First-principles data

TASK predicts that a C vacancy near the SiO2/SiC (4H) interface on the polar faces, structure model 3 (0.7 Å inside 4H-SiC from interface 2, where its C face (000-1) meets SiO2, site bonded to 4 Si) (remark: one site in one model; a metastable level in HSE06; the defect moves or rebonds away from this site; not converged with the cell's size; the same calculation in HSE06 missed its lab check) has an Et − Ev (+2/+1), 4H-SiC of 2.43 eV.